Simulation summary

zinc-blende cadmium telluride, complex formed by a Te-site vacancy and Te-site P (V_Te–P_Te), q = +1, point group Cs | RPBE at r2SCAN's lattice | P–Cd separation averaged over 4 neighbours of the defect's phosphorus atom (64-site supercell, single-k-point sampling) 2.504 angstrom